1. Cu₂PbO₂ (C2/c): r2SCAN mass density 8.09 g/cm^3, signed distance to the hull of all other phases (positive above) 15 meV/atom, cohesive energy Ec 4.05 eV atom⁻¹
2. lithium oxide bromide antiperovskite: r2SCAN mass density 3.13 g/cm^3, signed distance to the hull of all other phases (positive above) 39 meV/atom, cohesive energy Ec 3.62 eV atom⁻¹
3. SnNb (P6₃/mmc), (202̄1)-oriented surface: r2SCAN (remark: perhaps lowered by a distortion) surface energy 0.87 J/m2
4. ZnSr₂Si₃ (Fmmm): isotropic Eliashberg theory in r²SCAN superconducting Tc within the isotropic approximation to Eliashberg theory 6.8 K
5. TbHI2 (R3m): a model fitted to full electron-phonon transport (PBEsol, on bands fitted to HSE06's) peak directionally averaged thermoelectric power factor for electrons, predicted by a model fit to full matrix elements 12 μW/(cm K²)
6. ScInS3 (Cmc21): r²SCAN+rVV10 frequency of the lowest Γ-point optical mode 18 cm⁻¹, highest zone-centre vibrational wavenumber excluding the longitudinal-optical (LO) shift 351 cm⁻¹
7. In₂Zn₂S₅ (P6₃mc): r²SCAN+rVV10 shear modulus 24 GPa, Young's modulus (Y) 64 GPa
8. Nb₂LiB₆ (P6/mmm), (202̄1)-oriented surface: r²SCAN+rVV10 surface energy 3.16 J/m2